Calculated properties

Q: What does ωB97M-V/SMD//B3LYP-D4 with no outer waters give for aqueous-phase [Ga(NH₃)₆]3+ (S = 0 state in an octahedral environment)?
A: The Wiberg bond order from Ga to ammonia is 0.43.

Task: estimate the ωB97M-V/SMD//B3LYP-D4 with no outer waters result for [Ga(NH₃)(OH)(H₂O)₄]2+ (solvent: water) (S = 0 state in an octahedral environment).
Answer: Wiberg bond order from Ga to ammonia 0.46, Wiberg bond order from Ga to hydroxide 0.68, lowest Wiberg bond order from Ga to water 0.34 and highest Wiberg bond order from Ga to water 0.35